The reaction N-H* + Ti(OEt)4 → N-Ti(OEt)3* + EtOH (first ligand exchange) on (0001) surface of β-Si3N4 covered with NH2 (6.0 nm⁻²) and NH (6.0 nm⁻²) (1.50 nm² supercell) was studied in transition-state theory on r2SCAN+rVV10 (remark: this method missed its lab check on barriers; the products lie above the transition state), where its decadic logarithm of the unimolecular rate constant (s⁻¹) for reaction of the adsorbed complex at 100 °C equals 5.4, its decadic logarithm of the unimolecular rate constant (s⁻¹) for reaction of the adsorbed complex at 200 °C equals 7.0, its decadic logarithm of the unimolecular rate constant (s⁻¹) for reaction of the adsorbed complex at 300 °C equals 8.0 and its decadic logarithm of the unimolecular rate constant (s⁻¹) for reaction of the adsorbed complex at 400 °C equals 8.8.
Within transition-state theory on HSE06-D3(BJ)//r2SCAN+rVV10 with a ωB97M-V cluster correction, the reaction O-H* + SnMe(NMe2)3 → O-SnMe(NMe2)2* + HNMe2 (first ligand exchange) on α-cristobalite SiO2(101) with 4.9 single silanols per nm² (1.63 nm² cell) (remark: r2SCAN+rVV10 missed its lab check on barriers; a barrierless path may exist) is found to have a decadic logarithm of the unimolecular rate constant (s⁻¹) for reaction of the adsorbed complex at 100 °C of 9.9, a decadic logarithm of the unimolecular rate constant (s⁻¹) for reaction of the adsorbed complex at 200 °C of 10.3, a decadic logarithm of the unimolecular rate constant (s⁻¹) for reaction of the adsorbed complex at 300 °C of 10.6 and a decadic logarithm of the unimolecular rate constant (s⁻¹) for reaction of the adsorbed complex at 400 °C of 10.8.